Compound  Space group  Case  Theory  Remark  Result
SnCdK2  Cmcm, orthorhombic  -  MVS  -  calculated smallest direct gap 0.627 eV
AlTiMg2  P4/mmm, tetragonal  -  SG4  -  volume 18.2 Å³ per atom
Pt2Si3  P63/mmc  +1% biaxial strain in the (10-10) plane  HSE06  -  density of states within about 0.2 eV of the Fermi level 0.213 states/eV per atom
MgGeSe2  P4/mmm, tetragonal  -  r2SCAN  -  calculated band gap 0.00 eV
Li8SnPbO8  Amm2  on the lattice of Li8SnGeO8  DD-RSH-CAM  -  calculated smallest direct gap 5.395 eV
PdSrO3  P63/mmc, hexagonal  -  PBEsol  doubtful: the cell is unstable against strain in DFT  elastic constant C11 154.8 GPa; elastic constant C12 58.51 GPa; elastic constant C13 44.85 GPa; elastic constant C33 214.7 GPa; elastic constant C44 -34.57 GPa
TaCaN2  I41/amd, tetragonal  -  HSE06  -  density of states within about 0.2 eV of the Fermi level 0.258 states/eV per atom
Sn2MoNb5  P-4m2, tetragonal  (001) plane strained biaxially by -1%  SOGGA11  -  volume 18.2 Å³ per atom
Hg4Cd2S3Se3  Cm, monoclinic  (100) plane strained biaxially by -1.6%  PBEsol  -  volume 26.7 Å³ per atom
Zr4RuAu  P4/mmm  -  PET-OMat-S (machine-learned potential)  without LO-TO splitting  top optical phonon 218 cm⁻¹
CdRhSr2N  P4/mmm, tetragonal  -1% uniaxial deformation along [001]  MN15-L  -  density of states within about 0.2 eV of the Fermi level 0.408 states/eV per atom
InSeBr (indium selenide bromide)  P3m1, trigonal  -  r2SCAN+D3(BJ)  -  energy of formation -0.93 eV per atom